{"formula": "MgAsSe2Br", "sg": "C2/m", "xc": "r²SCAN", "average distance from the As site to its 5 nearest neighbors [Å]": 2.733}